Computed values

P63/mmc NiSb(10-10) on Cmcm Ta3N5(001) was studied in r²SCAN+rVV10 with HSE06 band edges (remark: this method failed a lab check: a barrier's change between two metals on one substrate), where its φBn equals 0.391 eV and its φBp equals 1.84 eV.
Within r²SCAN+rVV10 with HSE06 band edges, Pt (001) bonded to orthorhombic perovskite-type SrHfO3 (001) is found to have a φBn of 2.67 eV.
Pm-3n Nb3Pt(100) on Pna21 MgSiN2(010) was studied in r²SCAN+rVV10 with HSE06 band edges (remark: this method failed a lab check: a barrier's change between two metals on one substrate), where its φBn equals 2.58 eV and its φBp equals 3.00 eV.
F-43m BAs (110) covered by Pnma Co2Si (101) was studied in r²SCAN+rVV10 with HSE06 band edges (remark: this method failed a lab check: a barrier's change between two metals on one substrate), where its φBn equals 1.22 eV and its φBp equals 0.538 eV.
Within r²SCAN+rVV10 with HSE06 band edges, Pmc2_1 AlGaN2 (110) [wurtzite (10-10)] covered by P6_3/mmc Zn (0001), fit 3 (remark: this method failed a lab check: a barrier's change between two metals on one substrate) is found to have a φBn of 1.94 eV and a φBp of 2.45 eV.
Within r²SCAN+rVV10 with HSE06 band edges, Fm-3m TaN(100) on P42/nmc ZrO2(001) (remark: this method failed a lab check: a barrier's change between two metals on one substrate) is found to have a φBn of 0.800 eV and a φBp of 4.89 eV.
Fm-3m BaO (100) covered by Pnma PdSi (011) was studied in r²SCAN+rVV10 with HSE06 band edges (remark: this method failed a lab check: a barrier's change between two metals on one substrate), where its φBn equals 0.738 eV and its φBp equals 2.49 eV.
Within r²SCAN+rVV10 with HSE06 band edges, Pm-3m KMgF3 (100) covered by Fm-3m Pd (100) (remark: this method failed a lab check: a barrier's change between two metals on one substrate) is found to have a φBn of 4.58 eV and a φBp of 5.22 eV.